gaseous PO2Cl, name: chlorodioxophosphorus by ωB97M-V//ωB97X-D3(BJ) => proportion of O 2p character in the vertically ionised molecular orbital 75 %, proportion of Cl 3p character in the vertically ionised molecular orbital 23 %, √⟨r²⟩ of the orbital emptied upon vertical ionization 1.8 Å